Simulation summary

Sc3PtGa2Al3 (space group P-62m) / MACE-MPA-0 (machine-learned potential) / arithmetic mean of the Voigt and Reuss shear moduli 59.06 GPa / polycrystalline Young's modulus (Hill) 146.6 GPa / elastic stiffness c11 158.5 GPa / elastic stiffness c12 45.85 GPa / elastic stiffness c13 72.47 GPa / elastic stiffness c33 153.6 GPa
NaCd4P3 (space group R-3m) / PET-OMat-S (machine-learned potential) / mean atomic volume 23.5 Å^3/atom
Pb8Se5STe2 (space group F222) / DFT-r2SCAN (remark: doubtful) / directionally averaged hole effective mass (harmonic mean) 0.127 m0
RhSn2, film, in (101) orientation,, about 11 Å thick, with germanium in place of the outermost tin / DFT-HSE06 / mean density of states in a window of roughly ±0.2 eV centred on E_F 0.406 states/eV per atom
Hf2MoPtSi2 (space group Pmc2_1), Ge-on-Si substitution (Ge_Si) (site 1 of 2), 1/8 substitution / r²SCAN+SOC (remark: doubtful: it includes the strain energy of another functional's geometry) / substitutional energy 0.53 eV
ordered In0.375Ga0.625As0.875Sb0.125 (space group P1), Al-on-Ga substitution (Al_Ga) (site 2 of 5), 1/10 substitution / DFT-r2SCAN / lattice constant a 4.154 angstrom / cell length b 9.277 angstrom / unit-cell edge length c 11.08 angstrom / mean dopant-site bond length (CN = 4) 2.491 angstrom / ΔV_atom/V_atom -0.145 %
MnRh6CdIn4 (space group Cmmm) / PET-OMat-S (machine-learned potential) / arithmetic mean of the Voigt and Reuss shear moduli 60.67 GPa / polycrystalline Young's modulus (Hill) 159.9 GPa / highest zone-center phonon frequency of the computed cell 203.7 1/cm / mixing enthalpy with respect to Cmmm MnRh6In5 and Cmmm MnRh6Cd5 -17.41 meV per atom / polycrystalline Poisson's ratio ν (Hill average) 0.318 / longitudinal wave velocity of the polycrystalline aggregate 4.661 km/s
LuNiAl2 (space group Cmcm), (001) surface, 16.9 Å film / r²SCAN-L (remark: doubtful: it includes the strain energy of another functional's geometry) / E_surf 1.83 J/m2